DFT results

transition-state theory on rev-vdW-DF2//r2SCAN+rVV10 run on methyl-terminated amorphous SiO₂ with residual OH (2.8 Si-CH₃ and 1.4 OH per nm²), a model of SiOCH, reaction O-H* + RuO4 → O-RuO3(OH)*, A = 1.45 nm², P = 10 Pa (remark: this method missed its lab check on sticking probabilities; a lower, reacted state exists; one patch of a glass that a learned potential made; the product can fall back, so it assumes a further step that takes 1 s; the slab may have a lower form; with estimated vibrations) finished: log10 of the net rate per site in s⁻¹ at 150 °C, ignoring competing reactions = -22.4, log10 of the net rate per site in s⁻¹ at 250 °C, ignoring competing reactions = -20.6, log10 of the net rate per site in s⁻¹ at 350 °C, ignoring competing reactions = -19.4, log10 of the net rate per site in s⁻¹ at 450 °C, ignoring competing reactions = -18.4
transition-state theory on optB88-vdW//r2SCAN+rVV10 run on bare (0001) face of ruthenium, reaction AlH3(NMe3) → AlH2(NMe3)* + H* (AlH3(NMe3) = trihydrido(trimethylamine)aluminium) at a full inhibitor layer of aniline (bound by aniline → C6H6N* + ½ H2; 1.9 per nm²), A = 1.57 nm², P = 10 Pa (remark: not checked against measurements; assumes that the H is carried off; no path to this product was searched; with estimated vibrations) finished: log10 of the net rate per site in s⁻¹ at 150 °C, ignoring competing reactions = 4.4, log10 of the net rate per site in s⁻¹ at 250 °C, ignoring competing reactions = 4.4, log10 of the net rate per site in s⁻¹ at 350 °C, ignoring competing reactions = 4.3
transition-state theory on optB88-vdW//r2SCAN+rVV10 run on amorphous Si3N4 with 4.3 NH2 and 4.3 NH per nm², reaction N-H* + MoCl5 → N-MoCl4* + HCl at a full inhibitor layer of hexafluoroacetylacetone (enol) (bound by Hhfac + NH2* → C5HO2F6* + NH3; 1.7 per nm²), less one molecule per cell,, 1.16 nm² cell, gas at 10 Pa (remark: not checked against measurements; its edge-sharing tetrahedra may be unusually reactive; one patch of a glass that a learned potential made; the slab has a lower form; with estimated vibrations) finished: log10 of the net rate per site in s⁻¹ at 250 °C, ignoring competing reactions = 1.5, log10 of the net rate per site in s⁻¹ at 400 °C, ignoring competing reactions = 1.0, log10 of the net rate per site in s⁻¹ at 550 °C, ignoring competing reactions = 0.7
transition-state theory on optB88-vdW//r2SCAN+rVV10 run on bare (110) face of tungsten, reaction MoCl5 → MoCl4* + Cl* at a full inhibitor layer of 1-hexene (bound by BuCHCH2 → C6H11* + ½ H2; 3.4 per nm²), A = 1.48 nm², P = 10 Pa (remark: not checked against measurements; from a constrained structure, not a true saddle; other bonds change too; the adsorbed precursor is ionized, so this holds only at about one per cell; the inhibitors move aside, over an unknown barrier; the rate leaves out the wait in a deeper state, so may be far too fast; the top may be a constrained point on the way into the layer; with estimated vibrations) finished: log10 of the net rate per site in s⁻¹ at 250 °C, ignoring competing reactions = 3.2, log10 of the net rate per site in s⁻¹ at 400 °C, ignoring competing reactions = 4.1, log10 of the net rate per site in s⁻¹ at 550 °C, ignoring competing reactions = 4.0